{"compound": "orthorhombic Ti2MoWAg6Al6", "space_group": "Fmmm, #69", "method": "GGA-PBEsol", "DOS within ~0.4 eV of EF [states/eV per atom]": 0.702, "Voigt–Reuss–Hill shear modulus [GPa]": 34.37, "modulus of elasticity (Hill average) [GPa]": 94.79, "ω_max(Γ) of the simulation cell [cm⁻¹]": 304.2, "alloy formation enthalpy from the Pmmm parent compounds TiMoAg3Al3 and TiWAg3Al3 [meV atom⁻¹]": -0.470, "Poisson's ratio (Hill)": 0.379}
{"compound": "full-Heusler ZrRu2Sn", "system": "substitutional indium on the tin site (In_Sn), on 1 of 8 sublattice sites", "method": "rev-vdW-DF2", "substitution energy E_sub [eV]": 0.1}
{"compound": "D019 Ti3In", "space_group": "P63/mmc, #194", "system": "substitutional cobalt on the titanium site (Co_Ti), on 1 of 18 sublattice sites", "method": "r2SCAN meta-GGA", "remark": "doubtful: it includes the strain energy of another functional's geometry", "substitution energy E_sub [eV]": 0.3}
{"compound": "monoclinic ordered Mg0.125Zn0.875O", "space_group": "C2, #5", "method": "DFT-LDA", "calculated widest DOS gap near the Fermi level EF [eV]": 0.866, "calculated occupied-unoccupied gap [eV]": 0.866}
{"compound": "tetragonal Y2PdAg", "space_group": "P4/mmm, #123", "method": "PBEsol+DMFT", "maximum PM-phase persistent d-shell moment [μB]": 0.007, "highest instantaneous on-site magnetic moment of the d electrons [μB]": 0.747, "quasiparticle mass renormalisation": 1.004}
{"compound": "monoclinic Au6Sn2Bi", "space_group": "C2/c, #15", "system": "(001) face, 3.5 Å thick layer", "method": "r2SCAN meta-GGA", "⟨dNN⟩ [Å]": 2.664, "slab thickness between the outermost nuclei [Å]": 2.278, "separation of the closest pair of atoms [Å]": 2.631}
{"compound": "trigonal Ir3RhAl6", "space_group": "P3m1, #156", "system": "neutral aluminum vacancy (V_Al) (site 5 of 6), 30-atom simulation cell", "method": "r2SCAN meta-GGA", "average outward displacement of the defect's nearest neighbors [Å]": -0.047, "largest displacement of a host atom [Å]": 0.055}
{"compound": "tetragonal CdSiP2 (cadmium silicon diphosphide)", "space_group": "I-42d, #122", "system": "neutral phosphorus-on-silicon antisite (P_Si), 40-atom simulation cell", "observed": "undoped CdSiP2 (chalcopyrite, I-42d): band gap = 2.2 eV (0 K)", "method": "DD-r2SCANH", "remark": "doubtful: the run may have ended in a false, metastable or unconverged electronic or spin state", "calculated widest DOS gap near the Fermi level EF [eV]": 1.752, "calculated occupied-unoccupied gap [eV]": 0.000, "net spin magnetic moment per cell [μB]": 0.245, "maximum local spin moment [μB]": 0.030}
{"compound": "monoclinic Ga6Te3Se2S", "space_group": "Cm, #8", "system": "neutral selenium vacancy (V_Se) (site 2 of 2), 36-atom simulation cell", "method": "DFT-LDA", "calculated occupied-unoccupied gap [eV]": 0.171}
{"compound": "monoclinic Mn2CoO6", "space_group": "C2/m, #12", "system": "2D sheet, thickness of 2 layers", "method": "r2SCAN+D3(BJ)", "remark": "not the ground state", "cleavage energy Ecl [J/m²]": 0.3}
{"compound": "monoclinic In5GaP5As", "space_group": "Cm, #8", "system": "substitutional tellurium on the phosphorus site (Te_P) (site 5 of 5), on 1 of 15 sublattice sites", "method": "r2SCAN meta-GGA", "unit-cell parameter a [Å]": 15.43, "lattice parameter b [Å]": 4.207, "c [Å]": 9.938, "average distance from the dopant site to its 4 nearest neighbors [Å]": 2.827, "ΔV_atom/V_atom [%]": 2.695}
{"compound": "tetragonal LaRu2GeP", "space_group": "I4mm, #107", "method": "SG4", "DOS within ~0.2 eV of EF [states/eV per atom]": 0.450}